The reaction P=O + HCl → P(Cl)-OH of one molecule with one P=O bond in BPSG oxide with atomic ratios B/Si = 3/14 and P/Si = 2/14 (simulation cell Si28B6P4O75) (at one 1.46 Å bond picked as typical, with the attacked P bonded to 4 O, and the double bond's O to 1 P, in the product) was studied in r²SCAN+rVV10 (remark: the glass is a bond-switching model; the molecule splits at another bond first), where its partial charge of the attacked phosphorus from Bader analysis equals 3.55 e, its QTAIM charge of the double-bond oxygen atom equals -1.38 e, its Bader charge of the chlorine from the molecule equals -0.57 e and its q_Bader(transferred H) equals 0.64 e.